DFT results

At the r2SCAN on HSE06 geometries level, Ge on Al's site next to Si on Al's site in wurtzite AlN (space group P63mc) (charge -1, spin 1/2, about Cs symmetry, nucleus: Al with 4 N at 1.87 to 1.92 Å, 2.86 Å from the atom with the most spin, mean of 2 alike) (remark: this charge is never the stable one; the isotropic part lacks core polarization) shows an isotropic ²⁷Al hyperfine coupling a of -7.34 MHz and an axial ²⁷Al hyperfine coupling b (A∥ = a + 2b) of 3.12 MHz.
According to hybrid DFT (HSE06), C on O's site next to Ge on Al's site in alpha-Al2O3 (space group R-3c) (charge 0, spin 1/2, about C1 symmetry, nucleus: Al with 5 O at 1.85 to 2.03 Å and 1 C at 2.00 Å, 2.0 Å from the atom with the most spin) (remark: the isotropic part lacks core polarization) has an isotropic ²⁷Al hyperfine coupling a of 27.1 MHz and an axial ²⁷Al hyperfine coupling b (A∥ = a + 2b) of 4.81 MHz.